Computed values

Q: What does ωB97X-D3(BJ) give for the gas-phase silylation MoH2Cp2 + Si2Cl6 → MoH(SiCl3)Cp2 + SiHCl3?
A: The entropy change from separated reactants to the transition state on the singlet potential energy surface at 298 K and 1 bar is -198.5 J/(mol K) and the ZPE(TS) − ΣZPE(isolated reactants) for the singlet path is 3.1 kJ/mol.

Q: What does ωB97X-D3(BJ) give for the homogeneous gas-phase protolytic reaction between Si(NH2)3(OCH3) and NH3 producing Si(NH2)4 and CH3OH?
A: The entropy change from separated reactants to the transition state on the singlet potential energy surface at 298 K and 1 bar is -172.5 J/(mol K) and the ZPE(TS) − ΣZPE(isolated reactants) for the singlet path is 3.1 kJ/mol.